Computed values

## hexagonal La2O3 (space group P-3m1), Cr replacing La (Cr_La)
DD-RSH-CAM results
Cr–O nearest-neighbour bond length for charge 0: 1.86 Å
off-center displacement of Cr (charge state 0): 0.70 Å
Cr–O nearest-neighbour bond length for charge -1: 2.00 Å
off-center displacement of Cr (charge state -1): 0.94 Å
Cr–O nearest-neighbour bond length for charge -3: 1.98 Å
off-center displacement of Cr (charge state -3): 1.01 Å

## ordered Hf0.5Zr0.5O2 (space group Cmmm), Cr replacing Hf (Cr_Hf)
HSE06 results
Cr–O nearest-neighbour bond length for charge -1: 2.04 Å
off-center displacement of Cr (charge state -1): 0.00 Å
Cr–O nearest-neighbour bond length for charge -2: 2.11 Å
off-center displacement of Cr (charge state -2): 0.00 Å

## macedonite (PbTiO3), Cr in an interstitial position (Cr_i)
r²SCAN results
remark: this charge state isn't settled
Cr–O nearest-neighbour bond length for charge 0: 1.94 Å

## ferroelectric LiNbO3 (space group R3c), Cr on Nb's site
r²SCAN results
Cr–O nearest-neighbour bond length for charge +1: 1.66 Å
off-center displacement of Cr (charge state +1): 0.07 Å
Cr–O nearest-neighbour bond length for charge 0: 1.66 Å
off-center displacement of Cr (charge state 0): 0.05 Å
Cr–O nearest-neighbour bond length for charge -2: 1.95 Å
off-center displacement of Cr (charge state -2): 0.12 Å

## alpha-quartz SiO2 (space group P3221), Cr on Si's site
HSE06 results
Cr–O nearest-neighbour bond length for charge +2: 1.62 Å
off-center displacement of Cr (charge state +2): 0.00 Å
Cr–O nearest-neighbour bond length for charge +1: 1.67 Å
off-center displacement of Cr (charge state +1): 0.04 Å
Cr–O nearest-neighbour bond length for charge -1: 1.84 Å
off-center displacement of Cr (charge state -1): 0.21 Å

## MgAl2O4 spinel (space group Fd-3m), Cr in an interstitial position (Cr_i)
r²SCAN results
Cr–O nearest-neighbour bond length for charge +4: 1.82 Å
Cr–O nearest-neighbour bond length for charge +3: 1.94 Å
Cr–O nearest-neighbour bond length for charge +2: 1.93 Å
Cr–O nearest-neighbour bond length for charge +1: 1.90 Å
Cr–O nearest-neighbour bond length for charge 0: 1.94 Å
Cr–O nearest-neighbour bond length for charge -1: 1.93 Å

## cubic Sc2O3 (space group Ia-3), Cr on Sc's site, on the 8a site with 6 O neighbours at a mean 2.12 Å
DD-RSH-CAM results
Cr–O nearest-neighbour bond length for charge -1: 2.10 Å
off-center displacement of Cr (charge state -1): 0.00 Å

## sinoite (Si2ON2), Cr in an interstitial position (Cr_i)
r²SCAN results
remark: this charge state isn't settled
Cr–O nearest-neighbour bond length for charge -1: 2.28 Å
Cr–N nearest-neighbour bond length for charge -3: 2.11 Å

## HfO2 (space group P42/nmc), Cr on Hf's site
HSE06 results
remark: this charge state isn't settled
Cr–O nearest-neighbour bond length for charge -1: 1.96 Å
off-center displacement of Cr (charge state -1): 0.35 Å
Cr–O nearest-neighbour bond length for charge -2: 2.07 Å
off-center displacement of Cr (charge state -2): 0.23 Å
Cr–O nearest-neighbour bond length for charge -4: 2.04 Å
off-center displacement of Cr (charge state -4): 0.30 Å

## wurtzite ZnO (space group P63mc), Cr on Zn's site
HSE06 results
Cr–O nearest-neighbour bond length for charge +2: 1.77 Å
off-center displacement of Cr (charge state +2): 0.01 Å
Cr–O nearest-neighbour bond length for charge +1: 1.87 Å
off-center displacement of Cr (charge state +1): 0.07 Å

## ordered PbZr0.5Ti0.5O3 (space group R3m), Cr replacing Zr (Cr_Zr)
r²SCAN results
Cr–O nearest-neighbour bond length for charge -1: 1.96 Å
off-center displacement of Cr (charge state -1): 0.17 Å

## cubic SrTiO3 (space group Pm-3m), Cr on Sr's site
DD-RSH-CAM results
Cr–O nearest-neighbour bond length for charge +3: 1.50 Å
off-center displacement of Cr (charge state +3): 1.18 Å
Cr–O nearest-neighbour bond length for charge +1: 1.86 Å
off-center displacement of Cr (charge state +1): 1.05 Å
Cr–O nearest-neighbour bond length for charge 0: 2.14 Å
off-center displacement of Cr (charge state 0): 0.80 Å